{"formula": "InGaZnO₄ in a low-density amorphous state at 4.75 g/cm³", "case": "In atom (bonded to 5 O; 3.95 Å from the defect) at an O vacancy (charge 0; the missing O was bonded to 1 In, 1 Ga and 1 Zn; nearest metals In at 1.7 Å, Ga at 1.7 Å, Zn at 2.4 Å, Ga at 3.0 Å and Zn at 3.7 Å)", "xc": "DFT (r2SCAN)", "remark": "not checked against measurements; a learned potential made the glass; with the core hole its sign may differ", "initial-state In 1s binding-energy shift (relative to its element's mean in the defect-free film) [eV]": 0.07, "initial-state In 1s binding-energy shift (relative to the same atom without the defect) [eV]": -0.12}
{"formula": "gas-phase dissociation GaMe2Br⁻ → GaMe2⁻ + Br", "xc": "ωB97M-V//ωB97X-D3(BJ)", "remark": "not checked against measurements", "dissociation energy at 0 K [eV]": 3.57}
{"formula": "the gas-phase reaction MoF6 → MoF5 + F", "xc": "optB88-vdW//PBE0-D3(BJ)", "reaction enthalpy at 298 K [kJ/mol]": 437.2}
{"formula": "wurtzite AlN doped with Ge (6.25% of cation sites), charge-compensated by cation vacancies (2.08% of cation sites)", "case": "stress-free, one quasi-random Al44Ge3N48 cell, lowest unconstrained path found for polarization reversal in 48 formula units", "xc": "DFT (r2SCAN)", "remark": "not checked against measurements", "switching barrier [meV per formula unit]": 77.8}